Computed values

PBEsol predicts that the (100) face of tetragonal Ga<sub>2</sub>AlP<sub>2</sub>As (I-4m2) (slab thickness = 7.8 Å) has a mean nearest-neighbor separation of 2.353 Å, a height difference between the highest and lowest nuclei in the film of 6.352 Å and a smallest interatomic separation of 2.322 Å.
LDA predicts that the (11-20) surface of InAl2Sb3 (P3m1) (6.6 Å film) has a mean nearest-neighbor separation of 2.659 Å, a height difference between the highest and lowest nuclei in the film of 5.158 Å and a smallest interatomic separation of 2.621 Å.
r2SCAN gives the (100) face of tetragonal YRh<sub>2</sub>Ge<sub>2</sub> (I4/mmm) (slab thickness = 6.1 Å) a mean nearest-neighbor separation of 2.536 Å, a height difference between the highest and lowest nuclei in the film of 4.341 Å and a smallest interatomic separation of 2.372 Å.
PBEsol gives the (010) face of orthorhombic HZO (Pmmn) (slab thickness = 7.1 Å) a mean nearest-neighbor separation of 2.006 Å, a height difference between the highest and lowest nuclei in the film of 5.669 Å and a smallest interatomic separation of 1.976 Å.
PBE gives the (010) face of orthorhombic AuCuSn<sub>8</sub> (C222) (slab thickness = 5.9 Å) a mean nearest-neighbor separation of 2.761 Å, a height difference between the highest and lowest nuclei in the film of 2.768 Å and a smallest interatomic separation of 2.746 Å.
PBEsol gives the (001) face of orthorhombic Al<sub>2</sub>SiO<sub>5</sub> (Cmcm) (slab thickness = 13.6 Å) a mean nearest-neighbor separation of 1.770 Å, a height difference between the highest and lowest nuclei in the film of 12.03 Å and a smallest interatomic separation of 1.628 Å.
PBE predicts that the (001) face of monoclinic germanium oxide (C2/m) (slab thickness = 19.2 Å) has a mean nearest-neighbor separation of 1.819 Å, a height difference between the highest and lowest nuclei in the film of 17.79 Å and a smallest interatomic separation of 1.724 Å.
PBEsol gives the (010) surface of ZrTiSi4 (Amm2) (3.6 Å film) a mean nearest-neighbor separation of 2.436 Å, a height difference between the highest and lowest nuclei in the film of 2.769 Å and a smallest interatomic separation of 2.362 Å.